DFT results

At the ωB97M-V/SMD//B3LYP-D4 level, Si-Si scission by OH⁻(aq) (Si model cluster: SiF₃-SiH(SiH₃)₂) (associative attack at 1 molar etchant, with 3 more water molecules included explicitly) (remark: this method missed its lab check; no saddle was found, so a constrained structure stands in for it) shows a ΔG‡(TS1) vs. separated reactants (Si–O formation + H transfer, 25 °C) of 30.6 kJ/mol.

According to ωB97M-V/C-PCM//B3LYP-D4, the aqueous cleavage of the Sn-O bond of Sn(OH)3-OZn(OH)(H2O)2 (a cluster model of an oxide of In, Ga, Zn or Sn, such as IGZO or ITO) by HF (3 further explicit waters, etchant at 1 mol/L, a path on which the metal first binds the new group) (remark: this method missed its lab check; includes the metal's uptake of water; the metal may hold too few waters; forms with a further bridge, which can be much lower, were left out) has a G(TS1) − G(separated reactants) for Sn–F formation at 25 °C of -93.9 kJ/mol, a ΔG of the intermediate vs. separated reactants (bond intact, new ligand other than H2O on the metal, 25 °C) of -149.5 kJ/mol, a Gibbs free energy of TS2 (Sn–O bond cleavage) relative to the separated reactants at 25 °C of -88.7 kJ/mol and a Gibbs energy ΔG of the post-reactive complex relative to the reactants at infinite separation (25 °C) of -117.9 kJ/mol.

At the PBE0-D3(BJ)/SMD//B3LYP-D4 level, the reaction in which Br₂ in water oxidizes the cadmium–sulfur bond of the CdS model cluster Cd(OH)(H₂O)₂-SH (3 additional explicit water molecules, 1 M etchant, stepwise oxidation) (remark: this method missed its lab check; no saddle was found, so a constrained structure stands in for it; includes the metal's uptake of water; the metal may hold too few waters) shows a G(TS1) − G(separated reactants) for S–Br formation at 25 °C of 5.4 kJ/mol.

According to PBE0-D3(BJ)/SMD//B3LYP-D4, aq. HO₂⁻ oxidation of Ge(SiH₃)(OH)₂-SiH₃ (Ge-Si bond, cluster model for SiGe) (2 additional explicit water molecules, 1 M etchant, stepwise oxidation) (remark: this method missed its lab check) has a G(TS1) − G(separated reactants) for Si–O formation at 25 °C of 23.5 kJ/mol, a Gibbs free energy change from the isolated reactants to the first intermediate, in which the bond remains intact, at 25 °C of 4.0 kJ/mol, a Gibbs free energy of TS2 (Ge–Si bond cleavage) relative to the separated reactants at 25 °C of 25.5 kJ/mol, a Gibbs free energy of the second intermediate (bond cleaved, nothing in its place) relative to the separated reactants at 25 °C of -0.5 kJ/mol and a TS3 Gibbs energy relative to the separated reactants at 25 °C (Ge-O formation, O-O rupture) of 27.3 kJ/mol.

At the ωB97M-V/SMD//B3LYP-D4 level, the reaction in which H₂O₂ in water oxidizes the silicon–germanium bond of the SiGe model cluster Si(OH)₂F-GeH₃ (3 additional explicit water molecules, 1 M etchant, stepwise oxidation) (remark: this method missed its lab check; in ωB97M-V/SMD it lies below a neighboring minimum, so is no barrier from that side) shows a ΔG‡(TS1) vs. separated reactants (Si–O formation + H transfer, 25 °C) of 46.4 kJ/mol.

According to LC-ωPBE-D3(BJ)/SMD//B3LYP-D4, the Si-Si bond of SiH(OH)-Si on an edge of an H-terminated ten-atom silicon cluster (a (100) surface model), oxidized by H₂O₂ in the presence of HCl in water (nonconcerted oxidation, 3 additional explicit H₂O, 1 M preformed etchant complex) (remark: this method missed its lab check; in ωB97M-V/SMD it lies below a neighboring minimum, so is no barrier from that side) has a ΔG‡(TS1) vs. separated reactants (Si–O formation + H transfer, 25 °C) of 40.4 kJ/mol.

According to PBE0-D3(BJ)/SMD//B3LYP-D4, Si-O bond breaking by H₃PO₄(aq) in SiO₂ modeled as a SiF₃-OSiH₃ cluster (associative attack at 1 molar etchant, with 2 more water molecules included explicitly) (remark: this method missed its lab check; in ωB97M-V/SMD it lies below a neighboring minimum, so is no barrier from that side) has a G(TS1) − G(separated reactants) for Si–O formation at 25 °C of 27.2 kJ/mol and a Gibbs free energy of TS3 (H transfer) relative to the separated reactants at 25 °C of 23.7 kJ/mol.

At the ωB97M-V/SMD//B3LYP-D4 level, the oxidation of the Si-C linkage of Si(OH)F₂-CH₂SiH₃ (a SiC or SiCO cluster model) by H₂SO₅ in aqueous solution (nonconcerted oxidation, 3 additional explicit H₂O, 1 M preformed etchant complex) (remark: this method missed its lab check; in ωB97M-V/SMD it lies below a neighboring minimum, so is no barrier from that side) shows a ΔG‡(TS1) vs. separated reactants (Si–O formation + H transfer, 25 °C) of 66.1 kJ/mol.